{"compound": "Ba2Zn4Si3GeO14", "space_group": "Pm", "method": "DFT (r2SCAN)", "formation enthalpy [eV/atom]": -2.56}
{"compound": "PbHgSnS3", "space_group": "P3m1", "method": "MS0", "formation enthalpy [eV/atom]": -0.25}
{"compound": "Au2CdGeS3Se", "space_group": "Cm", "method": "hybrid DFT (HSE06)", "formation enthalpy [eV/atom]": -0.28}
{"compound": "diindium tritelluride (In2Te3)", "space_group": "I4_1md", "experiment": "In2Te3 (F-43m): formation enthalpy -45.8 kcal/mol (298 K)", "method": "hybrid DFT (HSE06)", "remark": "doubtful: it includes the strain energy of another functional's geometry", "formation enthalpy [eV/atom]": -0.43}